According to r2SCAN, Ba$_2$Mg$_5$Ag$_4$ [Fmmm] has a unscreened plasma energy of free electrons of 3.74 eV, a least unscreened plasma energy over polarisations of 3.49 eV, a lowest plasmon of 8.45 eV, a plasmonic quality −ε1/ε2 at 633 nm of 1.0, a sunlight absorbed by an opaque piece of 28 % and a daylight through a 10 nm film of 37 %.
At the r2SCAN level, monoclinic Au1 N1 Ni4 [#15] shows a permittivity at 633 nm (ε1) of -3.0 and a permittivity at 633 nm (ε2) of 19.
At the r2SCAN+rVV10 level, La$_2$SbN [Pnma] shows a nearest neighbours (La–N) of 2.23 Å and a nearest neighbours (La–Sb) of 3.21 Å.
At the r2SCAN+rVV10 level, BaCa$_4$Te$_5$ [C2/m] shows an electron effective mass of 0.38 m_e.
According to r2SCAN+rVV10, triclinic C11H11CaNO7 [P-1, #2] has an electron density of states mass of 4.2 m_e, an effective density of conduction states at 300 K of 2.1e+20 per cm³, a distance to the next conduction band of 0.30 eV, a hole density of states mass of 16 m_e, an effective density of valence states at 300 K of 1.7e+21 per cm³ and a distance to the next valence band of 0.31 eV.
At the r2SCAN level, Na2NpGeO6 [P42/m] shows an electron density of states mass of 3.3 m_e, an effective density of conduction states at 300 K of 1.5e+20 per cm³, a distance to the next conduction band of its spin of 0.05 eV, a distance to the conduction bottom of the other spin of 0.07 eV, a hole density of states mass of 32 m_e and an effective density of valence states at 300 K of 4.6e+21 per cm³.
According to HSE06, Au$_4$InBiSb$_2$ [I4/mmm] has a computed band gap of 0.0 eV.
At the r2SCAN level, LaSc$_2$S$_4$ [Cmcm] shows a shear modulus of 45.9 GPa, a Young's modulus of 117 GPa, a Poisson ratio of 0.27, a density of 3.98 g/cm³, a hydrostatic bulk modulus of 84.0 GPa and a universal anisotropy index of 0.30.
At the HSE06 level, Cs$_3$Ca$_2$NpS$_6$ [C2/m] shows a computed band gap of 2.0 eV.
At the HSE06 level, BaCaMo2O8 [I-4m2] shows a computed band gap of 5.3 eV.
According to r2SCAN, Hf8RhCu3 [P4/mmm] has an electrons per atom (filled shells, Hf 5d) of 3.1, a band centre from the Fermi level (filled shells, Hf 5d) of -1.85 eV, an electrons per atom (filled shells, Rh 4d) of 8.3, a band centre from the Fermi level (filled shells, Rh 4d) of -3.24 eV, an electrons per atom (filled shells, Cu 3d) of 9.6 and a band centre from the Fermi level (filled shells, Cu 3d) of -3.46 eV.
According to r2SCAN, SrFePdAl$_5$ [Imm2] has a log moment slope with log volume of 0.86 and a hydrostatic bulk modulus of 73.0 GPa.